According to PBEsol, Ag1 Te8 V4 (I4̄m2) has a lattice parameter along the a axis of 7.690 Å and a c of 10.91 Å.

At the r²SCAN level, a sheet of Hf2TaSe6 shows a lattice parameter along the a axis of 6.367 Å and a height difference Δz between the highest and lowest atoms of 3.170 Å.

At the r²SCAN level, a Ge dopant on an O site (Ge_O) in antifluorite lithia (1 in every 16 substituted) shows a lattice parameter along the a axis of 4.681 Å, an average distance from the dopant site to its 8 nearest neighbors of 2.342 Å and a ΔV_atom/V_atom of 7.305 %.

At the HSE06 level, an In dopant on a Si site (In_Si) (site 1 of 2) in kyanite (Al₂SiO₅) (P1̄) (1 in every 4 substituted) shows a lattice parameter along the a axis of 5.669 Å, a b-axis length of 7.332 Å, a c of 7.970 Å, an average distance from the dopant site to its 4 nearest neighbors of 1.992 Å and a ΔV_atom/V_atom of 5.536 %.